{"compound": "KTlTe2", "space_group": "I4/mcm", "method": "LDA", "formation enthalpy [eV per atom]": -0.56}
{"compound": "MnSnS4", "space_group": "P2/m", "method": "MS-PBEl", "remark": "doubtful: it includes the strain energy of another functional's geometry", "formation enthalpy [eV per atom]": -0.43}